First-principles data

Within r2SCAN, dual cation-doped m-ZrO2 (P21/c) with Al on 6.25% and Ce on 3.12% of cation sites and charge-compensating vacancies on 1.56% of O sites (fully relaxed, single Zr29Al2CeO63 SQS) (remark: not checked against measurements) is found to have an average ion-clamped dielectric constant ε_∞ of 4.83.
an isolated system of one neutral magnesium atom and one neutral bromine atom (lowest electronic state found, relative to the separated-atom limit) was studied in scalar-relativistic MP2 (remark: not checked against measurements), where its pair potential V(r) at r = 2 Å equals -2.082 eV and its pair potential V(r) at r = 2.2 Å equals -2.881 eV.
the elementary step CHOH* + * → HCO* + H* on Ni(111) was studied in rev-vdW-DF2, where its length of the breaking O-H bond in the transition state equals 1.38 Å, its imaginary frequency of the transition state (magnitude, rigid slab) equals 1316 cm⁻¹, its q_ads(TS), net Bader charge equals -0.33 e and its ΔE_ZPE‡ for the forward reaction equals -0.19 eV.
Within r²SCAN-D4/SMD//B3LYP-D4, the aqueous cleavage of the Si-Si bond of Si(AsH2)(SiH3)(OH)-SiH3 (a cluster model of silicon with arsenic) by water (model with 3 extra explicit waters, reacting directly in pure water without forming an adduct) (remark: this method missed its lab check) is found to have a Gibbs free energy of the reactant complex relative to the separated reactants at 25 °C of 9.7 kJ/mol, a Gibbs free energy of TS1 (Si–O formation, Si–Si cleavage and H transfer) relative to the separated reactants at 25 °C of 105.9 kJ/mol, a ΔG(separated reactants → intermediate) at 25 °C, with the bond cleaved and a new substituent on the central atom of 84.5 kJ/mol and a ΔG(separated reactants → product complex) at 25 °C of -71.4 kJ/mol.
(0001)-oriented β-Si3N4 whose surface, originally holding 6.0 F and 6.0 NH per nm², has lost 4.0 N/nm² and gained 3 F for every N lost (1.50 nm² supercell) was studied in r²SCAN+rVV10 (remark: a rebuilt layer, which a real surface needn't reach; from a provisional projection), where its ⟨ICOHP⟩ of F–Si bonds, added F bound to 1 Si equals -9.02 eV and its mean fluorine–silicon bond order (ICOBI) for added fluorine bound to 1 Si equals 0.67.
Within PBE0-D3(BJ)//ωB97X-D3(BJ), gaseous RuO2Br2 (name: dibromodioxoruthenium) (remark: not checked against measurements) is found to have a vertical ionization potential of 9.92 eV, an adiabatic ionisation potential (AIP) of 9.74 eV, a VEA of 2.99 eV, an electron affinity E(optimized neutral) − E(optimized anion) of 3.44 eV and a vertical detachment energy of the anion of 3.64 eV.
Within PBE0-D3(BJ), gaseous [Mo(OMe)4]2 (remark: a ground state's spin is unsure) is found to have a shortest centre–ligand Mo–O bond length of 1.877 Å, a longest molybdenum-oxygen distance from centre to ligand of 2.190 Å, a q(Mo) of the central atom, IAO of 1.57 e, a Bader charge of the central Mo atom of 2.29 e and a r(M···M) between the two central atoms of 3.245 Å.
Within PBE0-D3(BJ)//ωB97X-D3(BJ), the gas-phase dissociative electron attachment e⁻ + nOctSH → CH3CH2CH2CH2CH2CH2CH2CHSH + H⁻ (parent molecule: 1-octanethiol) (remark: not checked against measurements) is found to have a 0 K thermochemical limit for the reaction of 3.21 eV.
Within harmonic transition-state theory on RPBE//rev-vdW-DF2, HBr* + O* → OH* + Br* on the silicon-terminated (110) surface of Mo3Si (remark: no saddle was found on the path) is found to have a 300 °C reverse rate constant per site at unit coverages, log10(k/s⁻¹) of 2.9.
Within r²SCAN on r²SCAN+rVV10 geometries, an O atom (in ClMoO2; bonded to Mo) of the adsorbed product of the step N-H* + MoO2Cl2 → N-MoO2Cl* + HCl on GaN(10-10) with one NH2 on each surface Ga atom and one H on each surface N atom (areal coverage of 1.01 per square nanometer) (remark: the product may have lower forms; less sure, as electrons probably drifted into a level that the hole pulls down) is found to have a QTAIM charge of O in the presence of the core hole, including the hole's charge of -0.52 e and a Bader electrons gained by the adsorbate upon core-hole creation (overestimates the charge transfer) of 0.39.
An ordered monolayer of the phosphonic acid C18H39O3P (R-PO(OH)2 → RPO3H* + ½ H2, R = octadecyl) on bare (111)-oriented gold surface (3.43 × 10¹⁴ molecules/cm², 1 per cell) was studied in BEEF-vdW on rev-vdW-DF2 geometries (remark: this kind of calculation missed its lab check; such changes were mostly too negative; without the herringbone reconstruction), where its work-function modification Δϕ due to the coating equals -0.60 eV.
Within r²SCAN+rVV10, a free-standing (11-20) film of 6 cation layers cut from α (corundum, R-3c) Ga2O3 (indexed on a 5.0 × 5.0 × 13.4 Å cell, with 2 H2O taken up on each face per 39 Å² cell) (remark: not checked against measurements; sensitive to the arrangement of H; the k-mesh can miss a band edge) is found to have an electron affinity measured from the bulk E_C to the mean of the two surface vacuum levels of 3.10 eV.
the transition structure for the gas-phase addition of MoCl5 to the OSiH2OSiH2OSiH2 ring to form Mo(OSiH2OSiH2OSiH2Cl)Cl4 (doublet path; second reactant: a molecular model of a siloxane ring of three Si; surface modeled: silica) was studied in ωB97X-D3(BJ), where its interatomic distance R(Mo-Cl) of the cleaving bond equals 2.51 Å, its Mo–Cl Mayer BO (bond being broken) equals 0.60, its interatomic distance R(Si-O) of the cleaving bond equals 2.01 Å, its Si–O Mayer BO (bond being broken) equals 0.43, its distance between the Mo and O atoms of the bond being made equals 1.96 Å and its Mayer bond order of the forming Mo-O bond equals 0.57.
Within r²SCAN+rVV10, the band of the bend of OH bonded to Hf (one mode per cell) at the reacting site before the step O-H* + HfCl4 → O-HfCl3* + HCl on hydroxylated m-HfO2(-111) with 2.3 terminal and 2.3 bridging OH groups per nm² (1.3 nm² surface cell) (remark: not checked against measurements) is found to have a surface-normal component of the infrared intensity per cell of 28 km/mol.
The reaction NH2(g) + H* → NH3(g) (abstraction by a radical) at a surface Si atom at a step's edge on H-passivated 4H-SiC(000-1) surface with bilayer steps (2.62 nm² supercell) was studied in rev-vdW-DF2//r²SCAN+rVV10 (remark: not checked against measurements), where its reactant adsorption energy (negative if bound) equals -0.27 eV, its energy change on going from the separated reactants to the separated products equals -1.06 eV, its reaction energy ΔE, separated reactants → adsorbed products (before desorption) equals -1.30 eV and its energy of desorption of the gaseous product equals 0.24 eV.
Within r²SCAN+rVV10, one gold atom on an unsupported, defect-free hexagonal bilayer of SiO2 (in its most strongly bound position) is found to have an out-of-plane distance from the center plane of the sheet of 0.00 Å, a net atomic charge of Au from Bader analysis of -0.02 e, a Hirshfeld spin moment of Au of 0.64 μ_B, a net magnetic moment (spin) of 1 μ_B, a r_min(Au–O) of 3.08 Å and a r_min(Au–Si) of 3.44 Å.